First-principles data

At the HSE06 on r²SCAN geometries level, an In atom (bonded to 5 O; 3.82 Å from the defect) at an O vacancy holding one H (charge +1; as H on metal; the missing O was bonded to 2 In and 1 Ga; nearest metals Ga at 1.7 Å, In at 2.1 Å, Zn at 3.3 Å, In at 3.4 Å and In at 3.6 Å) in low-density a-InGaZnO4 (ρ = 4.75 g/cm³) (remark: such values missed their lab check, which had only other elements; a learned potential made the glass; includes a lasting rearrangement of the glass) shows a quadrupole coupling C_Q of ¹¹⁵In of -113 MHz.